DFT results

At the GGA-PBEsol level, interstitial O at the asymmetric 104° grain boundary (2 -3 5)/(-1 0 -1) in MnP-type NiSi (site ranked 141 of 156 from the most stable by a learned potential, 0.79 solute atoms per nm²) (remark: not checked against measurements; may depend on the cell's size) shows a segregation energy from its most stable site in bulk NiSi (negative if bound) of -0.20 eV.